Q: What does r2SCAN meta-GGA give for tetragonal Sr2PdAu5Ga2 (P4mm)?
A: The formation energy from the elements is -0.62 eV atom⁻¹.

Q: What does HSE06 hybrid DFT give for cubic LaCrCl6 (Fm-3m)?
A: The formation energy from the elements is -1.88 eV atom⁻¹.

Q: What does r2SCAN meta-GGA give for Ag2Nb3Se6Te (Amm2)?
A: The mean atomic volume is 22.4 Å3/atom.

Q: What does r2SCAN meta-GGA give for orthorhombic LaYGe3 (001) (Cmcm) (film thickness 6.0 Å)?
A: The surface energy is 0.96 J/m².

Task: estimate the DD-r2SCANH result for the Mo_Ta defect in orthorhombic TaO2F (Ima2) (1-in-8 replacement).
Answer: calculated energy separation between the highest filled and lowest empty states 2.361 eV and highest spin magnetic moment among all atomic sites 0.806 μB

Task: estimate the HSE06 hybrid DFT result for rhombohedral PtNiO2 (11-20) (R-3m) (film thickness 8.5 Å) (remark: not the ground state).
Answer: density of states within about 0.2 eV of the Fermi energy 0.216 states/eV per atom, DOS spin polarization near E_F 64.90 % and highest spin magnetic moment among all atomic sites 1.533 μB

Task: estimate the r2SCAN meta-GGA result for a neutral Ta vacancy in TaFePt2 (I4/mmm) (36-atom cell).
Answer: density of states within about 0.4 eV of the Fermi energy 0.472 states/eV per atom, DOS spin polarization near E_F -34.49 %, net μ_spin per cell 24.96 μB and highest spin magnetic moment among all atomic sites 3.106 μB

Task: estimate the MACE-MPA-0 (machine-learned potential) result for hexagonal Mn3FeCoGe3 (P6322).
Answer: transverse acoustic velocity v_T in polycrystalline form 2.807 km/s and θ_D from the mean sound velocity 394.3 K

Task: estimate the r2SCAN+D4 result for the Sb_Si defect in monoclinic Cd4SiSe6 (Cc) (1-in-4 replacement) (remark: doubtful: it includes the strain energy of another functional's geometry).
Answer: ΔE_sub 2.23 eV

Task: estimate the rVV10 result for a 2D sheet of trigonal ScInSnF6 (P3) (1-layer-thick film).
Answer: mean nearest-neighbour (NN) spacing 2.095 angstrom, thickness t measured between outermost atomic centres 3.645 angstrom and unit cell dimension a 6.050 angstrom

Task: estimate the vdW-DF3-opt1 result for the (110) surface of BaB6 (Pm-3m) (9.0 Å film).
Answer: calculated bandgap energy 0.00 eV

Task: estimate the HSE03 result for the (010) surface of Li2PbGeS3Se (Cm) (9.2 Å film).
Answer: IP 5.59 eV